Computed values

Formula  System  Functional  Remark  Quadrupole coupling C_Q of ⁷¹Ga [MHz]
melt-quenched amorphous InGaZnO4 (quench rate 270 K/ps)  Ga atom (bonded to 5 O; to 4 O without the defect; 3.35 Å from the defect) at an O vacancy (charge +2; the missing O was bonded to 1 In and 2 Ga; nearest metals Ga at 2.1 Å, In at 2.2 Å, Ga at 2.4 Å, Zn at 3.0 Å and Ga at 3.0 Å)  HSE06 on r2SCAN geometries  such values missed their lab check; a learned potential made the glass; includes a lasting rearrangement of the glass  10.4